Calculated properties

[HSE06 on r2SCAN geometries] amorphous InGaZnO4 of low density (4.75 g/cm³), Zn atom (bonded to 4 O; 3.60 Å from the defect) at an O vacancy holding one H (charge +1; as H on metal; the missing O was bonded to 1 Ga and 3 Zn; nearest metals Ga at 1.7 Å, Zn at 2.0 Å, Zn at 2.3 Å, Zn at 2.6 Å and Ga at 3.8 Å) (remark: such values missed their lab check; a learned potential made the glass): electric quadrupole interaction constant C_Q(⁶⁷Zn) = 24.3 MHz
[r2SCAN meta-GGA] amorphous In-Ga-Zn oxide (In:Ga:Zn = 1:1:2), Zn atom (bonded to 4 O; 3.78 Å from the defect) at interstitial H (charge -1; as H on metal; nearest metals Zn at 1.7 Å, Zn at 1.8 Å, Ga at 2.2 Å, Zn at 2.9 Å and Zn at 3.1 Å) (remark: such values missed their lab check; a learned potential made the glass; usually not the lowest form at this charge; includes a lasting rearrangement of the glass): electric quadrupole interaction constant C_Q(⁶⁷Zn) = -19.9 MHz, asymmetry parameter η of the electric field gradient tensor = 0.14
[r2SCAN with semicore states] amorphous In-Ga-Zn-O (In:Ga:Zn = 1:3:2), Zn atom (bonded to 5 O at 1.95 to 2.21 Å), melt-quench model no. 2, without defects (remark: such values missed their lab check; a learned potential made the glass): electric quadrupole interaction constant C_Q(⁶⁷Zn) = -30.7 MHz
[HSE06 on r2SCAN geometries] non-crystalline In-Zn oxide of metal composition In:Zn = 1:3, Zn atom (bonded to 4 O at 1.91 to 1.99 Å), melt-quench model no. 1, without defects (remark: such values missed their lab check; a learned potential made the glass): electric quadrupole interaction constant C_Q(⁶⁷Zn) = -11.7 MHz
[r2SCAN meta-GGA] amorphous In-Ga-Zn-O (In:Ga:Zn = 1:3:6), Zn atom (bonded to 4 O; 3.90 Å from the defect) at an O vacancy (charge +2; the missing O was bonded to 1 Ga and 3 Zn; nearest metals Ga at 2.1 Å, Zn at 2.4 Å, Zn at 2.4 Å, Zn at 2.6 Å and Zn at 2.9 Å) (remark: such values missed their lab check; a learned potential made the glass; includes a lasting rearrangement of the glass): electric quadrupole interaction constant C_Q(⁶⁷Zn) = -32.5 MHz, asymmetry parameter η of the electric field gradient tensor = 0.78
[LAK on r2SCAN geometries] amorphous In-Ga-Zn-O (In:Ga:Zn = 2:1:1), Zn atom (bonded to 4 O; 3.79 Å from the defect) at an O vacancy (charge 0; the missing O was bonded to 1 Ga and 2 Zn; nearest metals Ga at 1.6 Å, Zn at 1.6 Å, Zn at 2.8 Å, Zn at 3.0 Å and Zn at 3.3 Å) (remark: such values missed their lab check; a learned potential made the glass): electric quadrupole interaction constant C_Q(⁶⁷Zn) = 20.8 MHz
[HSE06 on r2SCAN geometries] amorphous In-Ga-Zn-O (In:Ga:Zn = 1:1:4), Zn atom (bonded to 3 O; 3.81 Å from the defect) at an O vacancy (charge 0; the missing O was bonded to 1 In, 1 Ga and 1 Zn; nearest metals Ga at 1.4 Å, In at 1.8 Å, Zn at 2.5 Å, In at 3.5 Å and In at 3.5 Å) (remark: such values missed their lab check; a learned potential made the glass): electric quadrupole interaction constant C_Q(⁶⁷Zn) = 54.3 MHz
[HSE06 on r2SCAN geometries] amorphous Ga-Zn oxide (Ga:Zn = 1:2), Zn atom (bonded to 4 O; 2.83 Å from the defect) at interstitial H (charge -1; as H on metal; nearest metals Ga at 1.6 Å, Zn at 1.8 Å, Zn at 2.8 Å, Ga at 2.9 Å and Ga at 2.9 Å) (remark: such values missed their lab check; a learned potential made the glass; usually not the lowest form at this charge): electric quadrupole interaction constant C_Q(⁶⁷Zn) = 19.7 MHz